the reaction BH* → B* + H* on Rh(111) precovered with 13.9 F per nm², 1.01 nm² cell by r2SCAN+rVV10//rev-vdW-DF2 (remark: not checked against measurements; an adsorbed state may be short-lived; an adsorbed atom has sunk below the surface; the slab's lower magnetic state isn't used) → reaction energy (each species adsorbed separately) 1.65 eV
elementary step Al(CH3)2BrCl* → Al(CH3)2Cl* + Br* on the Al-terminated (110) surface of γ-TiAl by rev-vdW-DF2 (remark: this method puts whole depositions too far uphill) → reaction energy (each species adsorbed separately) -0.11 eV
hydroxylated ZrO2(-111) in the monoclinic phase, with 4.5 bridging OH/nm², reaction HfCl4 → HfCl3* + Cl*, slab cell with a surface area of 1.33 nm² by HSE06-D3(BJ)//r2SCAN+rVV10 (remark: not checked against measurements; the product is barely a minimum) → reaction energy (from the separated reactants to the adsorbed products) -2.54 eV
SiF4(ads) → SiF3(ads) + F(ads) on NiSi(010) (Ni/Si termination, b < a < c) by rev-vdW-DF2 (remark: not checked against measurements) → reaction energy (each species adsorbed separately) -0.76 eV
reaction Ru(hfac)* + H* → Ru* + Hhfac* on Ru(0001), Hhfac: hexafluoroacetylacetone (enol), hfac: hexafluoroacetylacetonate by rev-vdW-DF2 (remark: this method puts whole depositions too far uphill) → reaction energy (each species adsorbed separately) 0.32 eV
elementary step SiBr3N(CH3)2* + * → N(CH3)2* + SiBr3* on tetragonal WSi2(112) with Si termination by rev-vdW-DF2 (remark: not checked against measurements) → reaction energy (each species adsorbed separately) -1.05 eV
release of N,N'-dimethylacetamidinate from adsorbed Al(Me-amd)(C2H5)2 as Me-amd*, leaving Al(C2H5)2*, on Al/Ni-terminated NiAl(110), Me-amd: N,N'-dimethylacetamidinate by RPBE//rev-vdW-DF2 (remark: this method puts whole depositions too far uphill) → reaction energy (each species adsorbed separately) -0.29 eV
silicon (100) surface, 2×1 dimer reconstruction, with one hydrogen atom on each dimer atom, reaction Mo(MeCp)(CO)2(NO) → Mo(CO)2(NO)* + MeCp* (opening one of the surface's Si-Si bonds; Mo(MeCp)(CO)2(NO) = dicarbonyl(methylcyclopentadienyl)(nitrosyl)molybdenum), slab cell with a surface area of 1.18 nm² by r2SCAN+rVV10 (remark: not checked against measurements) → reaction energy (from the separated reactants to the adsorbed products) 1.81 eV